| formula | space group | theory | V/N [Å3/atom] |
|---|---|---|---|
| CaNiC | P4_2/mmc, #131 | r²SCAN | 15.7 |